{"compound": "GeSi2C2Sn", "space_group": "I-4m2", "method": "DFT (PBEsol)", "volume [A^3/atom]": 15.3}
{"compound": "Hg₂CdS₂Se", "space_group": "Cmc2₁", "system": "at a pressure of 3 GPa", "method": "PET-MAD-S 1.6 (machine-learned potential)", "volume [A^3/atom]": 25.7}